DFT results

[hybrid DFT (HSE06)] α-ScO(OH) (space group Pnma): computed minimum direct energy gap = 6.59 eV
[r²SCAN+U] Cr4O(PO4)2 (space group P21/c): K_0 = 105 GPa
[DFT (r2SCAN)] Mg3Al14O24 (space group Cm): K_0 = 201 GPa
[r²SCAN+U] Ce3VO6 (space group P21/c): maximum on-site magnetic moment = 1.99 μB, saturation magnetic polarisation J_s = 0.41 T, abs(P(E_F)) = 100 %, energy advantage of parallel spin alignment over the best alternative arrangement = 9 meV per magnetic atom